First-principles data

At the ωB97M-V//r2SCAN+rVV10 level, BF3/r-TiO2(110) (clean) (intact molecule, surface coverage 0.87 nm^-2) (remark: not checked against measurements; depends on the slab's thickness; at best metastable, as a reacted form is lower in r2SCAN+rVV10) shows an adsorption energy (negative if bound) of -1.11 eV. According to RPBE-D3//r2SCAN+rVV10, SiMe3Cl adsorbed on 4H-SiC(0001), with one OH on each top Si atom (intact molecule, surface coverage 1.02 nm^-2) (remark: not checked against measurements; an idealized termination) has an adsorption energy (negative if bound) of -0.39 eV. According to rev-vdW-DF2//r2SCAN+rVV10, CH2 adsorbed on Si(100)-(2×1), with one OH and one H on each dimer, and every OH on the same side of the row (coverage 0.85 per nm², intact) (remark: not checked against measurements; at best metastable, as a reacted form is lower in r2SCAN+rVV10; a bond of the surface opens) has an adsorption energy (negative if bound) of -2.00 eV. At the RPBE//rev-vdW-DF2 level, CH3NC(CH3)NCH2 on the Al/Sc-terminated (111) surface of Al3Sc (remark: the same calculation in rev-vdW-DF2 missed its lab check) shows an adsorption energy E_ads (negative = bound) of -1.70 eV and a formation energy (gas-phase references: CH4, NH3, H2) of 5.08 eV. At the rev-vdW-DF2 level, NH3(ads) on NH-precovered Ir(111) with a NH areal density of 7.8 × 10^14 cm⁻² (slab cell with a surface area of 1.03 nm²) (remark: this method missed its lab check on clean surfaces) shows an adsorption energy E_ads (negative = bound) of -0.65 eV and an adsorption energy difference from the bare surface (positive if weaker) of 0.65 eV. According to r2SCAN+rVV10 in VASP, SiMe3(NMe2) adsorbed on a free monolayer of h-BN (intact molecule, surface coverage 0.74 nm^-2) (remark: not checked against measurements) has an adsorption energy (negative if bound) of -0.51 eV. At the optB88-vdW//rev-vdW-DF2 level, Si(CH3)3(OC(CH3)(CHC(CH3)(O))) adsorbed on the Ni(111) surface (remark: the same calculation in rev-vdW-DF2 missed its lab check) shows an adsorption energy E_ads (negative = bound) of -2.00 eV and an energy of formation from CH4(g), H2O(g), SiH4(g) and H2(g) of 3.53 eV. At the ωB97M-V//r2SCAN+rVV10 level, N* on clean β-Ga2O3(010) (θ = 0.73 nm⁻²) (remark: not checked against measurements; the surface is metastable, as it has a lower form; a bond of the surface opens) shows an adsorption energy (negative if bound) of -2.16 eV and an adsorption energy with respect to 1/2 N2(g) of 2.85 eV. According to r2SCAN+rVV10//rev-vdW-DF2, HN(CH3)2 on the Co/Si-terminated (110) surface of CoSi2 (remark: the same calculation in rev-vdW-DF2 missed its lab check) has an adsorption energy E_ads (negative = bound) of -1.38 eV and a formation energy (gas-phase references: CH4, NH3, H2) of 0.74 eV. According to RPBE-D3//r2SCAN+rVV10, NiCp2 adsorbed on a free monolayer of MoS2 (intact molecule, surface coverage 0.72 nm^-2) (remark: not checked against measurements) has an adsorption energy (negative if bound) of -0.53 eV. At the rev-vdW-DF2//r2SCAN+rVV10 level, H2S adsorbed on GaAs(100)-(2×2), ending in As-S pairs (coverage 0.78 per nm², intact) (remark: not checked against measurements) shows an adsorption energy (negative if bound) of -0.35 eV. At the RPBE-D3//r2SCAN+rVV10 level, Zn(iPr)2 adsorbed on hydroxylated α-Al2O3(0001), with 15.3 bridging OH per nm² (intact molecule, surface coverage 0.73 nm^-2) (remark: not checked against measurements) shows an adsorption energy (negative if bound) of -0.94 eV. At the RPBE-D3//r2SCAN+rVV10 level, AlMe3 adsorbed on β-Si3N4(0001) with 6.0 OH and 6.0 NH per nm² (intact molecule, surface coverage 0.67 nm^-2) (remark: not checked against measurements; counts from the monomer, though the vapour can be largely dimers; the surface is metastable, as it has a lower form) shows an adsorption energy (negative if bound) of -0.94 eV. According to ωB97M-V//r2SCAN+rVV10, acetylacetone (enol) adsorbed on bare monoclinic HfO2(-111) (intact molecule, surface coverage 0.76 nm^-2) (remark: at best metastable, as a reacted form is lower in r2SCAN+rVV10) has an adsorption energy (negative if bound) of -2.46 eV. At the r2SCAN+rVV10 level, AlMe2Cl adsorbed on α-cristobalite SiO2(101) with 2.4 OSiMe3 and 2.4 OH per nm² (intact molecule, surface coverage 0.61 nm^-2) (remark: not checked against measurements; distant slab atoms move, so it may depend on the cell's size; one of several forms of this termination; counts from the monomer, though the vapour can be largely dimers) shows an adsorption energy (negative if bound) of -1.22 eV. At the vdW-DF2 level, thiophene adsorbed on W(110), with half a layer of O in threefold hollows (2×1) (intact molecule, surface coverage 0.88 nm^-2) (remark: not checked against measurements) shows an adsorption energy (negative if bound) of -0.54 eV.